Computed values

hybrid DFT (HSE06) run on KH in Fm-3m finished: calculated band gap = 4.51 eV
r2SCAN+rVV10 run on gamma-copper(I) iodide in F-43m, no. 216 finished: electron DOS mass = 0.18 m₀, m*e along the lightest axis = 0.19 m₀, electron effective mass in the heaviest direction = 0.19 m₀, CB to CB+1 separation ΔE at the CBM k-point = 3.51 eV, valence-band DOS effective mass = 2.16 m₀, effective hole mass mh* along the direction of smallest mass = 0.79 m₀ [measured: electron mass 0.33 m_e (from emission band temperature shift, exciton-electron collision emission), hole mass 1.4 m_e (from emission band temperature shift, exciton-electron collision emission)]
r2SCAN+rVV10 run on Cs2KBiBr6 (cesium potassium bismuth bromide) in P2_1/c, no. 14 (remark: without LO-TO splitting) finished: ω_max(Γ) = 163 cm-1
DFT (r2SCAN) run on LiSrBr3 (lithium strontium bromide) in P6_3/mmc, no. 194 finished: D_calc = 3.44 g/cm3, signed distance to the hull of all other phases (positive above) = 65 meV/atom, atomisation energy per atom = 3.56 eV/atom
r2SCAN+rVV10 run on SbOI (antimonyl iodide) in Pnma, no. 62 finished: magnetization M = 0.00 μ_B/atom
r2SCAN+D4 run on Ga4SSe3 in P3m1, no. 156 finished: D_calc = 4.75 g/cm3, signed distance to the hull of all other phases (positive above) = 14 meV/atom
a fit to the RPA's screening (on r2SCAN's bands) run on Pb2SnBr6 (lead tin bromide) in C2/m, no. 12 finished: screening parameter μ = 1.16 Å⁻¹
DFT (r2SCAN) run on Li3MgPd2Ge2 in R-3m finished: magnetization M = 0.00 μ_B/atom